Computed values

Compound & Symmetry & Functional & Remark & Formation energy from the elements [eV per atom] & measured \\
\hline
Hf3ZrN4 & Pm-3m & PBE & - & -1.73 & - \\
SrLu2MnF10 & I4/mmm & PBE+U & - & -4.08 & - \\
WMoN2 & P63/mmc & PET-OMat-S (machine-learned potential) & - & -0.44 & - \\
HfSnS4 & P3m1 & rev-vdW-DF2 & - & -1.12 & - \\
NbV3O8 & Pmmm & PBE & doubtful: it includes the strain energy of another functional's geometry & -2.47 & - \\
WO3 & P-42_1m & revPBE & - & -2.12 & WO3 (P21/c): formation enthalpy -199 kcal/mol \\
Ca3TiCAs2 & P-6m2 & PBEsol & - & -0.42 & - \\
W3Ag & R-3m & MACE-MPA-0 (machine-learned potential) & - & 0.47 & - \\
Rh4SbAs & R-3m & r2SCAN+rVV10 & doubtful: it includes the strain energy of another functional's geometry & -0.42 & - \\
NdMn4Cu3O12 & Im-3 & PBE+U & - & -1.84 & - \\
Ni3Ag4 & I4/mmm & SCAN & doubtful: it includes the strain energy of another functional's geometry & 0.20 & - \\
In3Al3As3Bi2Sb & Cm & PBE & - & -0.10 & - \\
CdSiSb2 & P4/mmm & SevenNet-0 (machine-learned potential) & - & 0.27 & - \\
Na2YMnF7 & Imma & PBE+U & - & -3.50 & - \\
BC2N & P2221 & PW91 & - & -0.31 & - \\
Ge8STe7 & Pmmm & PBEsol & - & -0.09 & - \\